{"compound": "tin on the indium site near the interface of a-Al2O3 on a-In3GaZn2O8", "system": "6.6 Å into the amorphous In3GaZn2O8 from interface 1, at a site bonded to 6 O", "method": "HISS", "remark": "one site in one model; shallow levels aren't counted", "lowest-formation-energy charge state across the whole amorphous In3GaZn2O8 band gap [e]": 1}